Within r2SCAN, an unsupported nanowire of diameter 0.44 nm with its axis along [100], made of IrSi (Pnma) (6 atoms per repeat, as Ir3Si3, 300 K, current along the wire) (remark: not checked against measurements; partly reconstructed from the ideal cut; magnetic here, unlike the bulk, perhaps spuriously) is found to have a ballistic conductance at E − E_F = -0.2 eV of 0.618 G₀, a ballistic conductance at E − E_F = -0.1 eV of 0.0327 G₀, a ballistic conductance at E − E_F = +0.1 eV of 0.0365 G₀ and a ballistic conductance at E − E_F = +0.2 eV of 0.404 G₀.

Cl at the Σ9 (111)/(-1-15)[1-10] asymmetric tilt grain boundary in fcc Cu (substituting for Cu 0.5 Å from the boundary plane, one solute atom per 1.00 nm²) was studied in r2SCAN (remark: this method missed its lab check), where its E_seg vs. substitutional solute in bulk Cu (E_seg < 0: segregation favored) equals -0.71 eV.

Within B2GP-PLYP-D3(BJ)//ωB97X-D3(BJ), the gas-phase dissociative electron attachment e⁻ + W(CO)4(NH3) → W(CO)4⁻ + NH3 (remark: not checked against measurements) is found to have a thermochemical threshold E_th(0 K) of -0.37 eV.

the dissociation of adsorbed MoO2F into adsorbed MoO2 and F on O-precovered Mo(110) (10.7 O atoms per nm²) (1.12 nm² cell) was studied in optB88-vdW//rev-vdW-DF2 (remark: the same calculation in rev-vdW-DF2 missed its lab check on clean surfaces' barriers; the layer has a lower arrangement that the search missed; the barrier may be too high, as the path starts above the reactants' lowest state; the surface itself rearranges; the layer rearranges into a higher form than its reference, and a lower one may exist), where its E_TS(covered) − E_TS(clean), both relative to the gas phase equals 2.84 eV.

Within LAK on r2SCAN geometries, interstitial H (charge 0; as H on metal; nearest metals Zn at 1.7 Å, Zn at 1.8 Å, Zn at 3.0 Å, Zn at 3.1 Å and Zn at 3.3 Å) in amorphous gallium zinc oxide with an atomic Ga:Zn ratio of 1:5 (remark: not checked against measurements; a learned potential made the glass; this form is never the stable one in HSE06) is found to have a standard deviation of the complete electron paramagnetic resonance line shape from hyperfine coupling to indium, gallium and hydrogen nuclei of 8.5 mT, a standard deviation σ of the entire In, Ga and H hyperfine pattern in ESR after removing the nucleus with the largest contribution of 1.0 mT and a spin participation ratio (as a fraction of a cell of about 150 atoms) of 0.077.

Within HSE06 on r2SCAN geometries, a Ga atom (bonded to 4 O; 2.80 Å from the defect) at interstitial H (charge -1; as a hydroxyl; nearest metals Zn at 2.3 Å, Ga at 2.3 Å, In at 2.5 Å, Ga at 2.8 Å and In at 2.8 Å) in amorphous InGaZnO4 quenched at 3 K/ps (remark: such values missed their lab check; a learned potential made the glass; it may ionize in a larger cell; metals trap two of the electrons, and in HSE06 such forms are almost never as stable as charge +1) is found to have a NQCC C_Q for Ga-71 of 25.7 MHz.

atomic Cl adsorbed on α-cristobalite SiO2(101) with 4.9 Si-H per nm² (coverage 0.61 per nm²) was studied in HSE06-D3//r2SCAN+rVV10 (remark: not checked against measurements; at best metastable, as a reacted form is lower in r2SCAN+rVV10), where its E_ad (negative values indicate attraction to the surface) equals -0.56 eV and its adsorption energy relative to ½ Cl2 equals 0.75 eV.

Within r2SCAN ΔSCF on r2SCAN+rVV10 geometries, an Al atom (in CH3AlCl; bonded to C and Cl, and to 3 N of the surface) of the adsorbed product of the step N-H* + AlMe2Cl → N-AlMeCl* + CH4 on β-Si3N4 (0001) facet functionalized with NH2 at 6.0/nm² and NH at 6.0/nm² (coverage 0.67 per nm²) (remark: its lab check passed, but had no case like this; its calibration, in a metal, may not carry over; the product may have lower forms) is found to have an Al 2p3/2 BE (vs. E_vac of the adsorbate-free surface, one-point calibration to experiment) of 77.58 eV.

A vacant aluminum site in ScAl (Pm-3m) was studied in r2SCAN + defect scattering theory (remark: not checked against measurements), where its dρ_0/dc (c → 0) equals 10.7 μΩ cm per at.%.

Within r2SCAN+rVV10, the band of the Ge-H stretch of GeH2 bonded to two Si (the higher in wavenumber of 2 such; one mode per cell) at the reacting site before the step Cl* + H* → HCl(g) (with one atom from each of two neighbouring top atoms that aren't dimerised (GeH-Cl and GeH-H); each site atom also has an outer H) on otherwise H-covered Si(001)-2×1 (2.4 nm² cell) is found to have a wave number (harmonic) of 2153 cm⁻¹, an anharmonic wavenumber ν̃_anh (Morse approximation) of 2075 cm⁻¹ and a harmonic frequency with H replaced by D of 1533 cm⁻¹.

inward diffusion of H at the Co/Si-terminated CoSi2(110) surface (1.2 H atoms/nm², from its most stable site on the surface to that up to 2.15 Å deep) was studied in r2SCAN+rVV10 on rescaled rev-vdW-DF2 geometries (remark: not checked against measurements), where its ZPE-uncorrected overall barrier equals 1.21 eV.

the reaction Rh(MeCp)* → Rh(cyclo[C(CH2)CHCHCHCH])* + H* on Rh(211) was studied in rev-vdW-DF2, where its breaking C-H bond distance at the TS equals 1.57 Å, its magnitude of the imaginary vibrational wavenumber at the saddle point, slab kept rigid equals 875 cm⁻¹, its Q_ads^TS (Bader, net) equals -0.07 e and its ZPE correction to the forward barrier equals -0.15 eV.

Within r2SCAN + a Boltzmann-Landauer line model, a polycrystalline θ-CuAl2 interconnect line with no liner (trench twice as deep as wide, 295 K, diffuse walls, grains as long as the conductor is wide) (remark: not checked against measurements; some of the line model's inputs missed their lab checks; the grain boundaries' resistance may not be converged) is found to have a resistivity added by grain-boundary scattering (10 nm wide trench) of 9.03 μΩ cm and a resistivity added by grain-boundary scattering (20 nm wide trench) of 4.52 μΩ cm.

Within rev-vdW-DF2, solid Pb(Me)4 (molecular crystal, space group Pa-3, 8 formula units per primitive cell) (remark: this method missed its lab check on differences between like compounds; probably too high, as the crystal has no thermal expansion or disorder; the crystal has an imaginary mode) is found to have a Δ_subS at 298 K and 1 bar of 176 J/(mol K).

Within optB88-vdW//rev-vdW-DF2, CH2CN on Co(0001) (remark: the same calculation in rev-vdW-DF2 missed its lab check) is found to have a formation energy relative to CH4(g), NH3(g) and H2(g) of 2.60 eV.

Within HSE06 on r2SCAN geometries, interstitial Na atom at an intrinsic stacking fault (ISF) on (111) in ZnTe (F-43m) (charge +1) (remark: not checked against measurements) is found to have a minimum segregation energy over sites in the planar fault, for the side of the polar fault on which the defect has the lower energy, negative if bound to the fault of -0.193 eV.

Within r2SCAN+rVV10, Si2H6/(2×2)-O/Ru(0001) with a quarter monolayer of hcp-site O (coverage 0.99 per nm², reacted: split into 2 × SiH2 (on O and Ru) and 2 × H (on Ru), 2 Si-H and 1 Si-Si bonds opened) (remark: not checked against measurements) is found to have an E_ads for reactive adsorption from the gas phase (negative if exothermic) of -5.71 eV.

a rearranged form of fluorinated monoclinic ZrO2(-111), with F, after replacing 3.0 O per nm² by 2 F each (1.33 nm² cell) was studied in r2SCAN+rVV10 (remark: a rebuilt layer, which a real surface needn't reach; from a provisional projection), where its ⟨ICOHP⟩ of F–Zr bonds for an added F atom bound to 3 Zr with at least one of them over 0.6 Å higher than itself equals -2.36 eV and its mean F–Zr bond index ICOBI for added F located more than 0.6 Å below the topmost of its 3 bonded Zr equals 0.25.

A substitutional selenium impurity at the oxygen site in sapphire (Al2O3) (charge 0, atom: O with 4 Al at 1.82 to 2.13 Å, 2.7 Å from the defect) was studied in PBEsol ΔSCF on r2SCAN geometries (remark: such values missed their lab check), where its O 1s core-level shift relative to the perfect crystal equals -0.44 eV.

a two-Hf-backed O dangling-bond trap near the amorphous HfO2/single-layer WS2 interface (1.2 Å into the amorphous HfO2 from interface 1) was studied in HISS (remark: one site in one model; a metastable level in HSE06; the glass itself may hold the carrier; the same calculation in HSE06 missed its lab check), where its Fermi level at the +1/0 charge-state crossover, relative to the monolayer WS2 VBM equals 0.14 eV.

ligand loss from Ir(acac)(CH3C(O)CC(CH3)O)* to give Ir(acac)* and CH3C(O)CC(CH3)O* on Ir(111) (acac: acetylacetonate) was studied in optB88-vdW//rev-vdW-DF2 (remark: the same calculation in rev-vdW-DF2 missed its lab check), where its energy barrier for the surface reaction from the adsorbed initial state equals 0.89 eV.

monoclinic (P21/c) HfO2 with In on 6.25% of the cation sites and compensating vacancies on 1.56% of the O sites (clamped to the polar phase's (001) plane at 0% biaxial strain, in its own lowest orientation, one quasi-random Hf30In2O63 cell) was studied in r2SCAN+rVV10, where its ⟨Z*⟩ of In equals 3.51 e, its ⟨Z*⟩ of Hf equals 5.11 e and its ⟨Z*⟩ of O equals -2.54 e.

The reaction Si-Si + NH3 → Si-NH2 + H-Si of one molecule with one Si-Si bond in non-crystalline SiOₓ of composition x = 1.5 (Si44O66 cell) (at one 2.42 Å bond picked for a low transition state, with the attacked Si bonded to 2 O and 2 Si, and the leaving Si to 2 O and 2 Si at angles of 102°, 111° and 117° to the bond) was studied in transition-state theory on r2SCAN+rVV10 (remark: not checked against measurements; the glass is a bond-switching model; no tunnelling or back reaction), where its log10(A/s⁻¹) at 25 °C (ZPE term included in A) equals 14.8, its lg k at 400 °C (rate constant k in s⁻¹, reactant molecule already beside the bond) equals 4.7, its log10(r/s⁻¹) for the per-bond rate r at 400 °C and an equilibrium gas pressure of 1 bar equals -2.2, its log10(A/s⁻¹) at 400 °C (ZPE term included in A) equals 13.6, its lg k at 900 °C (rate constant k in s⁻¹, reactant molecule already beside the bond) equals 8.1 and its log10(r/s⁻¹) for the per-bond rate r at 900 °C and an equilibrium gas pressure of 1 bar equals 0.9.

Within optB88-vdW//rev-vdW-DF2, decomposition of surface-bound Mo(C6H6) to Mo* and C6H6* on Si-terminated tetragonal MoSi2 (112) (remark: the same calculation in rev-vdW-DF2 missed its lab check; only an estimate, as no saddle converged) is found to have an energy barrier for the surface reaction from the adsorbed initial state of 1.90 eV.